Calculated properties

PET-OMAD-S+D3(BJ) (machine-learned potential) predicts that the (010) surface of In2GaP2As in Cm (6.1 Å film) has a specific surface energy of 0.96 J/m^2.